When WS$_{2}$ [R3m] is calculated with DFT (PBE), the density is 6.26 g/cm³, the energy above competing phases is -833 meV/atom and the cohesive energy is 5.67 eV/atom. In the lab, WS2 (P63/mmc) shows a cohesive energy of 5.78 eV per atom. In the lab, WS2 (phase not stated) shows a density of 7.5 g/cm³ (hexagonal).
We ran rev-vdW-DF2 on PdTaNbS6 [Cm] and found that its density is 5.47 g/cm³, its energy above competing phases is 0 meV/atom and its states at Fermi level is 0.15 per eV per atom.
We ran DFT (PBE) on K2LiInSb2 [Ibam] and found that its density is 3.74 g/cm³ and its cohesive energy is 2.35 eV/atom.
When Mn$_{5}$Cs$_{9}$F$_{24}$ [Pmmm] is calculated with r2SCAN+U, the density is 4.30 g/cm³ and the energy above competing phases is 39 meV/atom.
We ran r2SCAN+rVV10 on Pm$_{2}$AsS [I4$_{1}$/amd] and found that its density is 6.65 g/cm³, its energy above competing phases is -37 meV/atom and its states at Fermi level is 0.31 per eV per atom.
We ran r2SCAN meta-GGA on ScRh2Be [Fm-3m] and found that its density is 7.90 g/cm³, its energy above competing phases is 115 meV/atom, its cohesive energy is 5.42 eV/atom and its states at Fermi level is 0.48 per eV per atom.
We ran r2SCAN+rVV10 on WHgCa$_{2}$O$_{6}$ [P2$_{1}$/c] and found that its density is 7.24 g/cm³, its energy above competing phases is 67 meV/atom and its cohesive energy is 5.53 eV/atom.
We ran r2SCAN+rVV10 on MnPSe$_{3}$ [R-3] and found that its density is 4.57 g/cm³, its energy above competing phases is -61 meV/atom and its cohesive energy is 3.52 eV/atom.
We ran r2SCAN meta-GGA on Na$_{5}$C$_{3}$N$_{5}$ [I4mm] and found that its density is 2.15 g/cm³, its energy above competing phases is 22 meV/atom and its cohesive energy is 4.55 eV/atom.
When eta-AlF$_{3}$ is calculated with DFT (PBE), the density is 2.40 g/cm³, the energy above competing phases is -3518 meV/atom and the cohesive energy is 5.25 eV/atom. As measured, AlF3 (R-3c) has a density of 3.07 g/cm³ (288 to 298 K) and a cohesive energy of 2067.5 kJ/mol (298 K, standard enthalpy of atomisation).
When Co$_{3}$Fe$_{5}$ [Im-3m] is calculated with r2SCAN meta-GGA, the density is 8.30 g/cm³, the energy above competing phases is -1 meV/atom, the cohesive energy is 4.87 eV/atom and the states at Fermi level is 0.24 per eV per atom.
When ThNiTe$_{3}$ [Cmcm] is calculated with r2SCAN meta-GGA, the density is 8.43 g/cm³, the energy above competing phases is 50 meV/atom and the cohesive energy is 4.37 eV/atom.
When PtSr [Cmcm] is calculated with DFT (PBE), the density is 8.68 g/cm³, the energy above competing phases is 33 meV/atom, the cohesive energy is 4.36 eV/atom and the states at Fermi level is 0.19 per eV per atom.
When Nb$_{2}$MgB$_{6}$ [P6/mmm] is calculated with r2SCAN meta-GGA, the density is 5.41 g/cm³, the cohesive energy is 6.34 eV/atom and the states at Fermi level is 0.29 per eV per atom.
We ran r2SCAN meta-GGA on SnAgF$_{8}$ [C2/c] and found that its density is 4.52 g/cm³, its energy above competing phases is 47 meV/atom and its cohesive energy is 3.05 eV/atom.
When VSBr [P-3m1] is calculated with r2SCAN+rVV10, the density is 4.10 g/cm³ and the cohesive energy is 4.30 eV/atom.